CoFe2As2P4 (space group P-1), wavelength: 248
functional: hybrid DFT (HSE06)
HSE06 refractive index at 248 nm: 3.44
birefringence Δn (λ = 248 nm, HSE06 bands): 0.583

NaLa2BiTeSe (space group P-3m1), wavelength: 248
functional: hybrid DFT (HSE06)
HSE06 refractive index at 248 nm: 2.45
birefringence Δn (λ = 248 nm, HSE06 bands): 0.255